Simulation summary

Compound  Case  Theory  Remark  Result
fcc Rh(001) / 4 atomic planes of rock-salt TiN(001) / fcc Rh(001) junction  stack listed bottom to top, 5:4:5 surface unit cells, maximum strain 0.3%, twist between close-packed rows of successive crystals 27° then 27°  r²SCAN  an idealized interface  interlayer spacing between the TiN and the upper Rh 2.27 Å; d$_{min}$(N-Rh) between the TiN and the top Rh 2.14 Å; d$_{min}$(Ti-Rh) between the TiN and the top Rh 2.48 Å
C40 NbSi2(0001) / 7 atomic planes of N-terminated rock-salt TiN(111) / C40 NbSi2(0001) junction  stack listed bottom to top, 3:7:3 surface unit cells, maximum strain 3.3%, twist between close-packed rows of successive crystals 17° then 17°  r²SCAN  an idealized interface  interface distance d$_{int}$ between TiN and the top NbSi$_2$ 1.67 Å; d$_{min}$(N-Si) between the TiN and the top NbSi$_2$ 1.83 Å; d$_{min}$(N-Nb) between the TiN and the top NbSi$_2$ 2.07 Å; d$_{min}$(Ti-Si) between the TiN and the top NbSi$_2$ 2.96 Å; d$_{min}$(Ti-Nb) between the TiN and the top NbSi$_2$ 2.81 Å
N-terminated rock-salt TiN(111) barrier layer of 7 atomic planes between fcc Ir(111) leads  bottom layer first, near-coincidence cell with 16, 13 and 16 surface unit cells, strain no more than 0.5%, twist angles between neighbouring crystals' close-packed directions θ$_1$ = 14°, θ$_2$ = 14°, leads mutually twinned  r²SCAN  an idealized interface; a lower structure may exist  interlayer spacing between the lower Ir and the TiN 1.88 Å; shortest Ir-N contact at the bottom TiN-on-Ir interface 1.99 Å; shortest Ir-Ti contact at the bottom TiN-on-Ir interface 2.89 Å
Cu/TiN/Cu via interface, fcc Cu(111) on both sides, with 6 atomic planes of rock-salt TiN(001)  films in order from the bottom, supercell of 5/3/5 surface cells, strained ≤ 2.3% to match, close-packed rows of each film at 14° then 14° to those of the film below, no misorientation between the two leads  r²SCAN  an idealized interface  interlayer spacing between the lower Cu and the TiN 2.40 Å; shortest Cu-N contact at the bottom TiN-on-Cu interface 2.14 Å; shortest Cu-Ti contact at the bottom TiN-on-Cu interface 2.63 Å
hcp Ru(0001) / 4 atomic planes of hcp Re(0001) / hcp Ru(0001) junction  stacking listed from the bottom, up to 1.3% strain, close-packed rows aligned  r²SCAN  an idealized interface  d$_{interlayer}$ (Re/top Ru) 2.13 Å; separation of the closest Re–Ru atom pair across the boundary between the Re and the upper Ru 2.65 Å
hcp Ru(0001) / 4 atomic planes of CsCl-type RuAl(110) / hcp Ru(0001) junction  from bottom to top, 15:8:15 cell coincidence, strain no more than 2.6%, close-packed rows aligned  r²SCAN  an idealized interface  interlayer spacing between the lower Ru and the RuAl 2.23 Å; shortest Ru-Al contact at the bottom RuAl-on-Ru interface 2.62 Å; shortest Ru-Ru distance (between the lower Ru and the RuAl) 2.55 Å
the hcp Ti(0001) / bcc W(110) junction  listed from the bottom up, matched at 14:15 surface cells, strained by up to 1%, close-packed rows parallel  r²SCAN  an idealized interface  plane-to-plane distance from the top layer of the lower titanium to the bottom layer of the upper tungsten 2.26 Å; shortest Ti–W distance across the interface between the lower Ti and upper W slabs 2.70 Å
C11b MoSi2(110) / CsCl-type IrAl(110) junction  listed bottom to top, common cell with 8:11 surface unit cells, peak strain 2%, successive crystals' close-packed directions rotated 13°  r²SCAN  an idealized interface  interlayer spacing (between the lower MoSi2 and the upper IrAl) 2.34 Å; d$_{min}$(Si–Al) between the lower MoSi$_2$ and the upper IrAl 2.55 Å; d$_{min}$(Si–Ir) between the lower MoSi$_2$ and the upper IrAl 2.40 Å; d$_{min}$(Mo–Al) between the lower MoSi$_2$ and the upper IrAl 2.53 Å; d$_{min}$(Mo–Ir) between the lower MoSi$_2$ and the upper IrAl 2.50 Å
C54 TiSi2(001) / 3 atomic planes of N-terminated rock-salt TiN(111) / bcc Mo(110) junction  bottom to top, 7:18:20 surface-cell matching, strain up to 3.1%, close-packed rows rotated by 15° then 0° from one crystal to the next, a < b < c  r²SCAN  an idealized interface  interlayer spacing between the TiN and the upper Mo 1.24 Å; d$_{min}$(N-Mo) between the TiN and the top Mo 2.04 Å; d$_{min}$(Ti-Mo) between the TiN and the top Mo 2.86 Å
bcc Mo(001) / Al-terminated CsCl-type RuAl(001) junction  stacking listed from the bottom, up to 2.8% strain, close-packed rows aligned  r²SCAN  an idealized interface  Mo–RuAl interlayer spacing (Mo bottom, RuAl top) 1.72 Å; shortest interfacial Mo–Al bond length, lower Mo to upper RuAl 2.77 Å; shortest interfacial Mo–Ru bond length, lower Mo to upper RuAl 3.08 Å
bcc Mo(001) / bcc W(001) junction  stacking listed from the bottom, up to 0.3% strain, close-packed rows aligned  r²SCAN  an idealized interface  plane-to-plane distance from the top layer of the lower molybdenum to the bottom layer of the upper tungsten 1.58 Å; shortest Mo–W distance across the interface between the lower Mo and upper W slabs 2.74 Å
the fcc Cu(111) / one sheet of graphene / hcp Ru(0001) junction  listed from the bottom up, matched at 16:16:13 surface cells, strained by up to 1.8%, each crystal's close-packed rows turned from the last one's by 0° then 14°, taking the sheet's zigzag rows  r2SCAN+rVV10  an idealized interface  interlayer spacing (between the lower Cu and the graphene) 2.99 Å; shortest Cu-C distance (between the lower Cu and the graphene) 2.55 Å